Computed values

When a Zn atom (bonded to 5 O; 3.58 Å from the defect) at an O vacancy (charge 0; the missing O was bonded to 3 In and 2 Zn; nearest metals In at 1.5 Å, Zn at 2.2 Å, Zn at 2.3 Å, In at 2.6 Å and In at 2.6 Å) in amorphous In-Zn mixed oxide with a molar In-to-Zn ratio of 1:5 is calculated with r²SCAN (remark: not checked against measurements; a learned potential made the glass; with the core hole its sign may differ), the initial-state Zn 1s core-level shift (CLS) from the mean Zn binding energy in the defect-free film is 0.01 eV and the defect-induced initial-state shift in the Zn 1s binding energy of the same atom is 0.23 eV. When a Zn atom (bonded to 4 O; 3.42 Å from the defect) at an O vacancy holding one H (charge +1; as H on metal; the missing O was bonded to 2 In and 2 Zn; nearest metals In at 2.1 Å, Zn at 2.2 Å, Zn at 2.6 Å, In at 2.6 Å and Zn at 3.3 Å) in amorphous In-Zn mixed oxide with a molar In-to-Zn ratio of 2:1 is calculated with r²SCAN (remark: not checked against measurements; a learned potential made the glass; without the cell's charged background, about 0.2 eV higher per unit of positive charge; with the core hole its sign may differ), the initial-state Zn 1s core-level shift (CLS) from the mean Zn binding energy in the defect-free film is -0.14 eV and the defect-induced initial-state shift in the Zn 1s binding energy of the same atom is -0.05 eV. When a Zn atom (bonded to 4 O; 3.64 Å from the defect) at an O vacancy holding two H (charge +2; as one H on metal and a hydroxyl; the missing O was bonded to 2 Ga and 1 Zn; nearest metals Ga at 1.8 Å, Zn at 1.9 Å, Ga at 2.0 Å, Ga at 3.2 Å and Ga at 3.4 Å) in amorphous In-Ga-Zn oxide (In:Ga:Zn = 1:1:4) is calculated with r²SCAN (remark: not checked against measurements; a learned potential made the glass; without the cell's charged background, about 0.2 eV higher per unit of positive charge; with the core hole its sign may differ), the initial-state Zn 1s core-level shift (CLS) from the mean Zn binding energy in the defect-free film is 0.01 eV and the defect-induced initial-state shift in the Zn 1s binding energy of the same atom is 0.08 eV. We ran r²SCAN on a Zn atom (neighbours O at 1.93, 2.02 and 2.06 Å; H at 1.82 Å; nearest metal Ga at 3.10 Å; 1.82 Å from the defect) at an O vacancy holding one H (charge +1; as H on metal; the missing O was bonded to 1 In, 1 Ga and 1 Zn; nearest metals Zn at 1.9 Å, In at 2.1 Å, Ga at 2.7 Å, Zn at 3.4 Å and Zn at 3.4 Å) in low-density amorphous structure of InGaZnO4 at 5.53 grams per cubic centimetre (remark: not checked against measurements; a learned potential made the glass; includes a lasting rearrangement of the glass; without the cell's charged background, about 0.2 eV higher per unit of positive charge; with the core hole its sign may differ) and found that its initial-state Zn 1s core-level shift (CLS) from the mean Zn binding energy in the defect-free film is 1.03 eV and its defect-induced initial-state shift in the Zn 1s binding energy of the same atom is 0.75 eV. When a Zn atom (with a share of the trapped electrons; neighbours O at 2.01, 2.03 and 2.05 Å; nearest metal In at 2.70 Å; 3.5 Å from the defect) at interstitial H (charge -1; as a hydroxyl; nearest metals Ga at 2.3 Å, Ga at 2.4 Å, Ga at 2.5 Å, In at 2.5 Å and In at 2.8 Å) in amorphous indium gallium zinc oxide with an atomic ratio of In:Ga:Zn = 2:3:1 is calculated with r²SCAN (remark: not checked against measurements; a learned potential made the glass; it may ionize in a larger cell; metals trap two of the electrons, and in HSE06 such forms are almost never as stable as charge +1; without the cell's charged background, about 0.2 eV higher per unit of positive charge; with the core hole its sign may differ), the initial-state Zn 1s core-level shift (CLS) from the mean Zn binding energy in the defect-free film is 0.33 eV and the defect-induced initial-state shift in the Zn 1s binding energy of the same atom is 0.49 eV. We ran r²SCAN on a Zn atom (bonded to 4 O; 3.55 Å from the defect) at an O vacancy (charge 0; the missing O was bonded to 3 In and 1 Zn; nearest metals Zn at 1.5 Å, In at 2.0 Å, In at 2.4 Å, In at 2.7 Å and In at 3.4 Å) in amorphous indium gallium zinc oxide with an atomic ratio of In:Ga:Zn = 3:1:2 (remark: not checked against measurements; a learned potential made the glass; includes a lasting rearrangement of the glass; with the core hole its sign may differ) and found that its initial-state Zn 1s core-level shift (CLS) from the mean Zn binding energy in the defect-free film is 0.45 eV and its defect-induced initial-state shift in the Zn 1s binding energy of the same atom is 0.02 eV. We ran r²SCAN on a Zn atom (bonded to 5 O; 2.91 Å from the defect) at an O vacancy (charge 0; the missing O was bonded to 2 In, 1 Ga and 1 Zn; nearest metals Ga at 1.7 Å, In at 2.1 Å, In at 2.4 Å, Zn at 2.7 Å and Zn at 2.9 Å) in amorphous indium gallium zinc oxide with an atomic ratio of In:Ga:Zn = 2:1:3 (remark: not checked against measurements; a learned potential made the glass; it may ionize in a larger cell; with the core hole its sign may differ) and found that its initial-state Zn 1s core-level shift (CLS) from the mean Zn binding energy in the defect-free film is -0.18 eV and its defect-induced initial-state shift in the Zn 1s binding energy of the same atom is 0.12 eV. When a Zn atom (bonded to 5 O; 3.65 Å from the defect) at an O vacancy holding one H (charge +1; as H on metal; the missing O was bonded to 2 In and 2 Zn; nearest metals Zn at 1.9 Å, In at 2.1 Å, In at 2.3 Å, Zn at 2.9 Å and Zn at 3.5 Å) in amorphous In-Zn mixed oxide with a molar In-to-Zn ratio of 1:2 is calculated with r²SCAN (remark: not checked against measurements; a learned potential made the glass; without the cell's charged background, about 0.2 eV higher per unit of positive charge; with the core hole its sign may differ), the initial-state Zn 1s core-level shift (CLS) from the mean Zn binding energy in the defect-free film is 0.04 eV and the defect-induced initial-state shift in the Zn 1s binding energy of the same atom is 0.08 eV. We ran r²SCAN on a Zn atom (bonded to 4 O; 3.37 Å from the defect) at interstitial H (charge +1; as a hydroxyl; nearest metals Zn at 2.5 Å, Zn at 2.5 Å, Zn at 2.5 Å, In at 2.6 Å and In at 2.7 Å) in amorphous In-Ga-Zn oxide (In:Ga:Zn = 2:1:2) (remark: not checked against measurements; a learned potential made the glass; the structure isn't a minimum in HSE06; without the cell's charged background, about 0.2 eV higher per unit of positive charge; with the core hole its sign may differ) and found that its initial-state Zn 1s core-level shift (CLS) from the mean Zn binding energy in the defect-free film is -0.18 eV and its defect-induced initial-state shift in the Zn 1s binding energy of the same atom is -0.06 eV. When a Zn atom (bonded to 4 O; 3.75 Å from the defect) at an O vacancy holding one H (charge +1; as H on metal; the missing O was bonded to 2 In and 1 Zn; nearest metals In at 2.1 Å, In at 2.1 Å, Zn at 2.2 Å, In at 3.2 Å and Zn at 3.2 Å) in amorphous In-Ga-Zn oxide (In:Ga:Zn = 5:1:3) is calculated with r²SCAN (remark: not checked against measurements; a learned potential made the glass; without the cell's charged background, about 0.2 eV higher per unit of positive charge; with the core hole its sign may differ), the initial-state Zn 1s core-level shift (CLS) from the mean Zn binding energy in the defect-free film is -0.30 eV and the defect-induced initial-state shift in the Zn 1s binding energy of the same atom is 0.03 eV. When a Zn atom (bonded to 4 O; 3.56 Å from the defect) at an O vacancy holding one H (charge +1; as H on metal; the missing O was bonded to 1 In, 1 Ga and 2 Zn; nearest metals Zn at 1.9 Å, In at 2.0 Å, Ga at 2.9 Å, Zn at 3.5 Å and Zn at 3.6 Å) in amorphous indium gallium zinc oxide with an atomic ratio of In:Ga:Zn = 5:1:6 is calculated with r²SCAN (remark: not checked against measurements; a learned potential made the glass; includes a lasting rearrangement of the glass; without the cell's charged background, about 0.2 eV higher per unit of positive charge; with the core hole its sign may differ), the initial-state Zn 1s core-level shift (CLS) from the mean Zn binding energy in the defect-free film is -0.03 eV and the defect-induced initial-state shift in the Zn 1s binding energy of the same atom is -0.03 eV. When a Zn atom (bonded to 5 O; 3.49 Å from the defect) at an O vacancy (charge +2; the missing O was bonded to 2 Ga and 1 Zn; nearest metals Ga at 2.3 Å, Zn at 2.7 Å, Ga at 3.2 Å, Ga at 3.4 Å and Zn at 3.5 Å) in amorphous indium gallium zinc oxide with an atomic ratio of In:Ga:Zn = 1:3:2 is calculated with r²SCAN (remark: not checked against measurements; a learned potential made the glass; without the cell's charged background, about 0.2 eV higher per unit of positive charge; with the core hole its sign may differ), the initial-state Zn 1s core-level shift (CLS) from the mean Zn binding energy in the defect-free film is 0.03 eV and the defect-induced initial-state shift in the Zn 1s binding energy of the same atom is 0.00 eV. We ran r²SCAN on a Zn atom (bonded to 4 O; 3.88 Å from the defect) at an O vacancy (charge +2; the missing O was bonded to 3 In and 1 Zn; nearest metals In at 2.0 Å, In at 2.2 Å, In at 2.6 Å, Zn at 2.8 Å and Zn at 2.9 Å) in amorphous In-Zn mixed oxide with a molar In-to-Zn ratio of 1:3 (remark: not checked against measurements; a learned potential made the glass; includes a lasting rearrangement of the glass; without the cell's charged background, about 0.2 eV higher per unit of positive charge; with the core hole its sign may differ) and found that its initial-state Zn 1s core-level shift (CLS) from the mean Zn binding energy in the defect-free film is -0.02 eV and its defect-induced initial-state shift in the Zn 1s binding energy of the same atom is -0.11 eV. When a Zn atom (bonded to 4 O; 2.60 Å from the defect) at an O vacancy holding one H (charge +1; as H on metal; the missing O was bonded to 3 In and 1 Zn; nearest metals In at 2.0 Å, In at 2.3 Å, In at 2.5 Å, Zn at 2.6 Å and Zn at 2.6 Å) in amorphous In-Zn mixed oxide with a molar In-to-Zn ratio of 1:1 is calculated with r²SCAN (remark: not checked against measurements; a learned potential made the glass; without the cell's charged background, about 0.2 eV higher per unit of positive charge; with the core hole its sign may differ), the initial-state Zn 1s core-level shift (CLS) from the mean Zn binding energy in the defect-free film is 0.02 eV and the defect-induced initial-state shift in the Zn 1s binding energy of the same atom is -0.15 eV. We ran r²SCAN on a Zn atom (bonded to 4 O; 3.58 Å from the defect) at an O vacancy (charge 0; the missing O was bonded to 2 In and 2 Zn; nearest metals Zn at 1.7 Å, In at 1.8 Å, In at 2.5 Å, Zn at 2.6 Å and Zn at 3.5 Å) in amorphous indium gallium zinc oxide with an atomic ratio of In:Ga:Zn = 1:1:2 (remark: not checked against measurements; a learned potential made the glass; with the core hole its sign may differ) and found that its initial-state Zn 1s core-level shift (CLS) from the mean Zn binding energy in the defect-free film is 0.12 eV and its defect-induced initial-state shift in the Zn 1s binding energy of the same atom is 0.19 eV. When a Zn atom (bonded to 4 O; 3.61 Å from the defect) at interstitial H (charge -1; as a hydroxyl; nearest metals Ga at 2.3 Å, In at 2.4 Å, In at 2.4 Å, Zn at 2.5 Å and Ga at 2.5 Å) in amorphous In-Ga-Zn oxide (In:Ga:Zn = 2:2:1) is calculated with r²SCAN (remark: not checked against measurements; a learned potential made the glass; it may ionize in a larger cell; metals trap two of the electrons, and in HSE06 such forms are almost never as stable as charge +1; without the cell's charged background, about 0.2 eV higher per unit of positive charge; with the core hole its sign may differ), the initial-state Zn 1s core-level shift (CLS) from the mean Zn binding energy in the defect-free film is -0.51 eV and the defect-induced initial-state shift in the Zn 1s binding energy of the same atom is 0.01 eV. When a Zn atom (bonded to 4 O; 3.42 Å from the defect) at an O vacancy (charge 0; the missing O was bonded to 4 Zn; nearest metals Zn at 1.5 Å, Zn at 1.7 Å, Zn at 2.0 Å, Zn at 2.1 Å and Zn at 2.8 Å) in amorphous Ga-Zn mixed oxide with a molar Ga-to-Zn ratio of 1:5 is calculated with r²SCAN (remark: not checked against measurements; a learned potential made the glass; with the core hole its sign may differ), the initial-state Zn 1s core-level shift (CLS) from the mean Zn binding energy in the defect-free film is -0.26 eV and the defect-induced initial-state shift in the Zn 1s binding energy of the same atom is 0.00 eV. We ran r²SCAN on a Zn atom (bonded to 4 O; 2.33 Å from the defect) at an O vacancy holding one H (charge -1; as H on metal; the missing O was bonded to 1 In, 1 Ga and 2 Zn; nearest metals In at 1.4 Å, In at 2.1 Å, In at 2.1 Å, Zn at 3.0 Å and Ga at 3.4 Å) in amorphous indium gallium zinc oxide with an atomic ratio of In:Ga:Zn = 4:2:3 (remark: not checked against measurements; a learned potential made the glass; metals trap two of the electrons, and in HSE06 such forms are almost never as stable as charge +1; without the cell's charged background, about 0.2 eV higher per unit of positive charge; with the core hole its sign may differ) and found that its initial-state Zn 1s core-level shift (CLS) from the mean Zn binding energy in the defect-free film is 0.03 eV and its defect-induced initial-state shift in the Zn 1s binding energy of the same atom is 0.13 eV. We ran r²SCAN on a Zn atom (bonded to 5 O; 3.61 Å from the defect) at an O vacancy holding one H (charge -1; as H on metal; the missing O was bonded to 3 In and 1 Ga; nearest metals Ga at 2.0 Å, In at 2.3 Å, In at 2.3 Å, In at 2.8 Å and Zn at 3.5 Å) in amorphous In-Ga-Zn oxide (In:Ga:Zn = 3:2:1) (remark: not checked against measurements; a learned potential made the glass; it may ionize in a larger cell; metals trap two of the electrons, and in HSE06 such forms are almost never as stable as charge +1; includes a lasting rearrangement of the glass; without the cell's charged background, about 0.2 eV higher per unit of positive charge; with the core hole its sign may differ) and found that its initial-state Zn 1s core-level shift (CLS) from the mean Zn binding energy in the defect-free film is 0.05 eV and its defect-induced initial-state shift in the Zn 1s binding energy of the same atom is 0.00 eV. We ran r²SCAN on a Zn atom (bonded to 5 O; 3.59 Å from the defect) at an O vacancy holding two H (charge 0; as two H on metals; the missing O was bonded to 1 In, 2 Ga and 1 Zn; nearest metals Zn at 1.9 Å, Ga at 2.0 Å, In at 2.2 Å, Ga at 3.0 Å and Ga at 3.2 Å) in amorphous In-Ga-Zn oxide (In:Ga:Zn = 1:2:1) (remark: not checked against measurements; a learned potential made the glass; includes a lasting rearrangement of the glass; with the core hole its sign may differ) and found that its initial-state Zn 1s core-level shift (CLS) from the mean Zn binding energy in the defect-free film is -0.34 eV and its defect-induced initial-state shift in the Zn 1s binding energy of the same atom is -0.18 eV. When a Zn atom (bonded to 4 O; 3.36 Å from the defect) at an O vacancy holding one H (charge +1; as H on metal; the missing O was bonded to 3 Ga; nearest metals Ga at 1.8 Å, Ga at 2.0 Å, Ga at 2.3 Å, Ga at 3.3 Å and Zn at 3.4 Å) in amorphous Ga-Zn mixed oxide with a molar Ga-to-Zn ratio of 2:1 is calculated with r²SCAN (remark: not checked against measurements; a learned potential made the glass; without the cell's charged background, about 0.2 eV higher per unit of positive charge; with the core hole its sign may differ), the initial-state Zn 1s core-level shift (CLS) from the mean Zn binding energy in the defect-free film is 0.13 eV and the defect-induced initial-state shift in the Zn 1s binding energy of the same atom is 0.05 eV. When a Zn atom (bonded to 4 O; 2.10 Å from the defect) at an O vacancy holding one H (charge -1; as H on metal; the missing O was bonded to 4 Zn; nearest metals Zn at 1.6 Å, Zn at 1.8 Å, Zn at 1.9 Å, Zn at 2.1 Å and Zn at 2.9 Å) in amorphous Ga-Zn mixed oxide with a molar Ga-to-Zn ratio of 1:2 is calculated with r²SCAN (remark: not checked against measurements; a learned potential made the glass; it may ionize in a larger cell; metals trap two of the electrons, and in HSE06 such forms are almost never as stable as charge +1; without the cell's charged background, about 0.2 eV higher per unit of positive charge; with the core hole its sign may differ), the initial-state Zn 1s core-level shift (CLS) from the mean Zn binding energy in the defect-free film is 0.17 eV and the defect-induced initial-state shift in the Zn 1s binding energy of the same atom is 0.02 eV. We ran r²SCAN on a Zn atom (bonded to 4 O; 3.53 Å from the defect) at an O vacancy (charge 0; the missing O was bonded to 2 Ga and 1 Zn; nearest metals Ga at 1.4 Å, Zn at 1.8 Å, Ga at 2.1 Å, Ga at 3.3 Å and Zn at 3.3 Å) in amorphous Ga-Zn mixed oxide with a molar Ga-to-Zn ratio of 1:1 (remark: not checked against measurements; a learned potential made the glass; with the core hole its sign may differ) and found that its initial-state Zn 1s core-level shift (CLS) from the mean Zn binding energy in the defect-free film is -0.16 eV and its defect-induced initial-state shift in the Zn 1s binding energy of the same atom is 0.03 eV. We ran r²SCAN on a Zn atom (bonded to 4 O; 3.69 Å from the defect) at interstitial H (charge -1; as a hydroxyl; nearest metals Zn at 2.4 Å, Zn at 2.5 Å, Ga at 2.8 Å, Ga at 2.9 Å and Zn at 2.9 Å) in amorphous In-Ga-Zn oxide (In:Ga:Zn = 1:3:6) (remark: not checked against measurements; a learned potential made the glass; it may ionize in a larger cell; metals trap two of the electrons, and in HSE06 such forms are almost never as stable as charge +1; without the cell's charged background, about 0.2 eV higher per unit of positive charge; with the core hole its sign may differ) and found that its initial-state Zn 1s core-level shift (CLS) from the mean Zn binding energy in the defect-free film is -0.15 eV and its defect-induced initial-state shift in the Zn 1s binding energy of the same atom is -0.05 eV.